Calculated properties

crystal	symmetry	case	functional	remark	result
cubic HfNi4Au	F-43m	Au_Ni[0], 24-atom supercell, referenced to the pure elements	DFT (PBEsol)	-	E_f 0.7 eV
orthorhombic NbW2Mo3	Cmmm	(0 1 0) slab, 9.5-Å-thick slab	r2SCAN+SOC	-	E_surf 4.2 J m-2
orthorhombic In3AlAs4	Amm2	Vac_As[0] (next to 2 Al and 2 In), 32-atom host supercell	DFT-LDA	-	calculated max. energy gap near EF 0.350 eV; calculated energy gap between occupied and unoccupied states 0.000 eV
Ti2Ta2AlC3	P3m1	-	MACE-MPA-0 (machine-learned potential)	-	heat of formation -0.7 eV atom⁻¹
tetragonal TiRh2Ni	P4/mmm	Ni_Ti[0], 32-atom supercell, referenced to the pure elements	r2SCAN+rVV10	-	E_f 3.1 eV
Sn5Te7	P-3m1	Sb substituting for Sn (site 3 of 3), 5% Sb	r2SCAN+rVV10	-	mean density of states in a window of roughly ±0.4 eV centred on EF 0.491 states/eV per atom
orthorhombic Cs2CdS2	Ibam	Br_S, site fraction 1/12	DFT (PBEsol)	-	total spin magnetic moment of the cell 1 μ_B; largest on-site spin moment 0.176 μ_B
monoclinic MnFe2Co3Ni6	P2/m	Ag_Fe, site fraction 1/4	DFT (PBEsol)	-	cell parameter a 4.971 Å; length of lattice vector b 3.498 Å; unit-cell parameter c 7.871 Å; average distance from the impurity site to the 12 nearest atoms 2.539 Å; ΔV/V (per-atom volumes) 2.198 %
Ta2WMo2Si3	C2/c	Hf substituting for Ta, 1 in 8	HSE06 hybrid DFT	-	mean density of states in a window of roughly ±0.4 eV centred on EF 0.365 states/eV per atom
hexagonal SnZnS2	P63mc	freestanding sheet, layer number N = 1	r2SCAN+rVV10	doubtful	IP 4.3 eV
Sc3HfPd4	R-3m	Nb substituting for Hf, 1 in 4	r2SCAN meta-GGA	-	mean density of states in a window of roughly ±0.4 eV centred on EF 0.750 states/eV per atom
tetragonal Ga2Sn4BiAs	I-4	-	r2SCAN+SOC	-	mean density of states in a window of roughly ±0.4 eV centred on EF 0.100 states/eV per atom; energy relative to the composition-weighted average of GaSn2Bi and GaSn2As in their I-42d forms 14.55 meV per atom
rhombohedral VTiCN	R3m	P_N (next to 6 Ti), site fraction 1/8	optPBE-vdW	doubtful: it includes the strain energy of another functional's geometry	substitutional energy 4.1 eV
Pt4Cu3Sn	I4/mmm	neutral N interstitial, 32-atom cell, from the pure elements	BLYP	doubtful: it includes the strain energy of another functional's geometry	E_f 4.3 eV
rhombohedral Y2Pd6PS7	R3	two widely spaced dopants	OFR2	doubtful: it includes the strain energy of another functional's geometry	defect–defect interaction energy (negative if attractive) 0.002 eV
rhombohedral Ni3Cu2	R-3m	(10-11) slab, 6.4-Å-thick slab	r2SCAN meta-GGA	doubtful	vacuum work function 4.5 eV
tetragonal SnGe4Si	I-4m2	(1 0 0) slab, H-passivated thin film, t = 8.2 Å	DFT (PBEsol)	-	EA 3.6 eV
orthorhombic FeNi2	Cmcm	(0 0 1) slab, 5.2-Å-thick slab	r2SCAN meta-GGA	-	E_surf 2.5 J m-2
AlBAs2	P1	-	HSE06 hybrid DFT	-	calculated max. energy gap near EF 1.316 eV; calculated energy gap between occupied and unoccupied states 1.316 eV
triclinic Ta2W2Se5Te3	P1	Vac_W[0] (next to 3 Se and 3 Te), 24-atom host supercell	v2-sregTM	-	mean density of states in a window of roughly ±0.4 eV centred on EF 0.377 states/eV per atom
orthorhombic Zn8SeTe7	Pmm2	-	DFT (PBEsol)	-	heat of formation -0.4 eV atom⁻¹
tetragonal magnesium cyanamide (MgCN2)	I-42d	-	HSE06 hybrid DFT	-	average volume per atom 14 Å³ per atom
tetragonal Mg3ZnO4	P4/nmm	(1 0 0) slab, 7.5-Å-thick slab	DFT (PBEsol)	-	IP 4.4 eV
monoclinic Ir2NiGe4	C2/m	-	MACE-MPA-0 (machine-learned potential)	without LO-TO splitting	highest optical phonon frequency at Γ 245 cm-1
MnHgTe2	R-3m	Ga substituting for Hg, 1 in 7	DFT (PBEsol)	-	mean density of states in a window of roughly ±0.4 eV centred on EF 0.511 states/eV per atom; spin polarization around the Fermi energy 4.29 %; total spin magnetic moment of the cell 23.33 μ_B; largest on-site spin moment 3.425 μ_B
tetragonal TiNi2Si3	I4/mmm	-	HSE06 hybrid DFT	doubtful: it includes the strain energy of another functional's geometry	heat of formation -0.6 eV atom⁻¹
tetragonal Mg6CoNiO8	P4/mmm	Vac_Mg[0] (site 3 of 3), 32-atom host supercell	PBEsol+U	-	calculated energy gap between occupied and unoccupied states 0.056 eV
Sc2Pd2Pb	P4/mbm	-	r2SCAN meta-GGA	-	mean density of states in a window of roughly ±0.4 eV centred on EF 0.482 states/eV per atom
hexagonal TaCo6Si6	P6/mmm	(10-11) slab, 10.9-Å-thick slab	r2SCAN+rVV10	-	E_surf 2.6 J m-2
tetragonal Pd9AuIn2	P4/mmm	Vac_In[0], 24-atom host supercell	SCAN+rVV10	-	mean density of states in a window of roughly ±0.4 eV centred on EF 0.909 states/eV per atom
rhombohedral Ba2CuZn	R3m	(11-20) slab, 4.5-Å-thick slab	r2SCAN+SOC	-	vacuum work function 2.4 eV
hexagonal Zr5Ga3	P63/mcm	substitutional vanadium on the zirconium site (8-fold site), site fraction 1/20	r2SCAN meta-GGA	-	mean density of states in a window of roughly ±0.4 eV centred on EF 0.900 states/eV per atom